DFT results

Si4C3Ge(010) (No. 8) (8.0 Å film) was studied in CHGNet 0.3.0 (machine-learned potential) (remark: doubtful: the cell isn't fully relaxed), where its surface energy equals 1.12 J/m2. GeCSi10 (No. 8) was studied in GGA-PBEsol, where its formation energy equals 0.16 eV/atom.